{"formula": "F diffusion along the Σ7 (321)[-111] symmetric tilt grain boundary in bcc Mo", "xc": "r²SCAN", "remark": "this method missed its lab check", "activation energy including any defect formation (along [-111]) [eV]": 0.46, "activation energy including any defect formation (along [1-45]) [eV]": 2.57, "activation energy in the easiest direction minus the bulk's [eV]": -0.11, "activation energy in the easiest direction minus the bulk's, plus the segregation energy [eV]": -2.80}
{"formula": "H_i defect in amorphous In-Ti oxide, cation ratio In:Ti = 5:1", "case": "simulation cell of 155 atoms, sample ID 5", "xc": "DD-PBE0", "remark": "a learned potential made the glass; the activation energy is too high, to judge by measurements on In-Ga-Zn oxides", "long-range migration barrier from the deepest site (charge +1) [eV]": 1.29}